Ga5AlSb6 (Pmm2), Sn substituting for Ga (site 2 of 3), 1 in 10 | LDA (remark: doubtful) | substitution energy 0.82 eV
tetragonal BaCoGa₆ (P4/mmm), zinc incorporated on the gallium sublattice (ZnGa) (next to 5 Ga), 4.17% Zn | HISS | DOS within ~0.4 eV of EF 0.317 states/eV per atom
monoclinic CaO₂ (C2/c) | r2SCAN | E_form -2.16 eV per atom; vs measured: CaO2 (I4/mmm): formation enthalpy = -652.7 kJ/mol (298 K)
Ti₆RuFe, thin (100)-oriented layer, about 11 Å thick ({110} on the underlying tetragonal axes) | HISS | DOS within ~0.2 eV of EF 0.682 states/eV per atom
orthorhombic Sr₂PdO₄ (Pbam), (010) facet, 4.9 Å film | OFR2 | ionization potential 3.33 eV
rhombohedral MgNi₄O₈ (R3̄m), chlorine incorporated on the oxygen sublattice (ClO) (3-fold site), 1 in 16 | r2SCAN (remark: not the ground state) | net spin magnetisation per cell 5 μB | highest spin moment of any atom 1.670 μB
hexagonal ZrPtAl (P6̄2m) | mTASK | DOS within ~0.4 eV of EF 0.500 states/eV per atom
RuIr5 (Cmmm), (100) surface, 3.8 Å film | HSE06 (remark: doubtful: it includes the strain energy of another functional's geometry) | γ_surf 3.43 J m⁻²
monoclinic NaNiO₂ (P2₁/c) | PBEsol+U+SOC | magnetic moment per atom 0.25 μB per atom
tetragonal Hf₄CuZn (P4/mmm) | TM | DOS within ~0.2 eV of EF 0.660 states/eV per atom
orthorhombic Mg₂GeO₄ (Pbam), (010) facet, 18.0 Å film | HISS | ionization potential 8.30 eV
tetragonal La₅NS₄ (I4/mmm), (110) facet, 8.6 Å film | WC (remark: doubtful: it includes the strain energy of another functional's geometry) | γ_surf 0.62 J m⁻²